With r2SCAN meta-GGA, we obtain for the substitutional Mo-Cl pair (both on Cu sites) in copper (Cu) in Fm-3m (108-atom host supercell) a Mo–Cl distance in the lowest-energy configuration found of 4.56 angstrom.
With ωB97X-D3(BJ), we obtain for gaseous MoCl2(NCMe)⁻ (quartet, anion of: (acetonitrile)dichloromolybdenum) (remark: a ground state's spin is unsure) a r(Mo-Cl) (center to ligand) of 2.396 angstrom, an internuclear separation R(Mo–N) of 2.004 angstrom, a θ(Cl–Mo–Cl) of 93 deg and a bond angle ∠(Cl–Mo–N) of 131 deg.